Computed values

Q: What does r2SCAN ΔSCF on r2SCAN+rVV10 geometries give for a surface Ir atom (bonded to 9 Ir, and to Cl and Ta of the adsorbate; 0.1 Å above the adsorbate-free surface's top heavy atom; one of 2 alike) beside the adsorbed product of the step TaCl5 → TaCl4* + Cl* on pristine Ir(111) (areal coverage of 0.98 per square nanometer) (remark: its lab check passed, but had no case like this; the product may have lower forms)?
A: The Ir 4f7/2 binding energy (referenced to the Fermi level, calibrated to one measured line) is 60.50 eV, the Ir 4f7/2 relative binding energy (substrate line set to zero) is -0.31 eV, the Ir 4f7/2 CLS in the initial-state approximation, relative to the substrate peak is -0.34 eV and the screening component of the substrate-referenced iridium 4f7/2 binding-energy shift is 0.03 eV.